monoclinic LaAlO3 (lanthanum aluminum oxide) [C2/c], (0 1 0) slab, slab thickness = 9.8 Å
functional: revTPSS
remark: doubtful: it includes the strain energy of another functional's geometry
surface energy per unit area: 1.03 J/m²

rhombohedral RhCoPt2(11-20) surface [R-3m], slab thickness = 5.4 Å
functional: r2SCAN
remark: doubtful
surface energy per unit area: 2.14 J/m²

La2Al2Se [R-3m], (10-11) surface, 14.9 Å film
functional: optB88-vdW
remark: doubtful: it includes the strain energy of another functional's geometry
surface energy per unit area: 1.30 J/m²

cubic Rh3Ga(1 1 1) surface [Pm-3m], slab thickness = 13.1 Å
functional: PBEsol
surface energy per unit area: 1.77 J/m²

monoclinic Sr3Cu2Ga7(1 0 0) surface [C2/m], slab thickness = 4.6 Å
functional: optB88-vdW
remark: doubtful: it includes the strain energy of another functional's geometry
surface energy per unit area: 0.85 J/m²

MnAu2Zn [Fm-3m], (110) surface, 8.9 Å film
functional: r2SCAN
surface energy per unit area: 1.04 J/m²

rhombohedral RbTlI2(11-20) surface [R3m], slab thickness = 14.7 Å
functional: PBEsol
surface energy per unit area: 0.15 J/m²

ZnSiO3 [R3m], (11-20) surface, 7.8 Å film
functional: MACE-MPA-0+D3(BJ) (machine-learned potential)
surface energy per unit area: 0.14 J/m²

orthorhombic Mg4La2IrRh(0 1 0) surface [Amm2], slab thickness = 4.1 Å
functional: HSE06
remark: doubtful: it includes the strain energy of another functional's geometry
surface energy per unit area: 0.74 J/m²

Pd2NiGe4 [R-3m], (11-20) surface, 9.6 Å film
functional: r2SCAN
surface energy per unit area: 1.00 J/m²

rhombohedral Ru2RhCoAl4(11-20) surface [R3m], slab thickness = 8.3 Å
functional: SevenNet-0 (machine-learned potential)
surface energy per unit area: 2.18 J/m²

La5Ga2 [C2/c], (001) surface, 8.7 Å film
functional: HSE06
remark: doubtful: it includes the strain energy of another functional's geometry
surface energy per unit area: 0.78 J/m²